Computed values

- SiO2(101) (α-cristobalite, 4.9 single silanols/nm²), band of the bend of OH bonded to Si (mixed with the bend of CH bonded to two C and Hf; one mode per cell) at the reacting site after the step O-Hf(C5H5)2Cl* + H2O → O-Hf(C5H5)2(OH)* + HCl (earlier: HfCp2Cl2 binds at O-H and loses Cl as HCl), 1.6 nm² cell: r2SCAN+rVV10 (remark: the product may have lower forms) relative contribution of the named vibration to the band 39 %